First-principles data

Formula  Symmetry  System  Functional  Remark  ¹⁰¹Ru isotropic hyperfine constant [MHz]  b(¹⁰¹Ru) [A∥ = a + 2b] [MHz]
monoclinic HfO2  P21/c  Ru on Hf's site, charge +2, spin 1, about C1 symmetry, nucleus: Ru with 7 O at 1.85 to 2.13 Å, part of the defect and with the most spin  r²SCAN on HSE06 geometries  transition-metal guests' couplings missed their lab check; the orbital term is left out, and may be large  57.5  -7.99
zinc oxide (ZnO)  -  Ru at the Zn position, charge +3, spin 1/2, about Cs symmetry, nucleus: Ru with 5 O at 1.77 to 2.08 Å, part of the defect and with the most spin  PBEsol on HSE06 geometries  transition-metal guests' couplings missed their lab check; the orbital term is left out, and may be large  42.8  29.2
silicon (Si)  -  Ru at an interstitial site, charge +1, spin 1/2, about D2d symmetry, nucleus: Ru with 10 Si at 2.44 to 2.77 Å, part of the defect and with the most spin  DD-PBE0 on HSE06 geometries  transition-metal guests' couplings missed their lab check; the orbital term is left out, and may be large  38.5  -16.6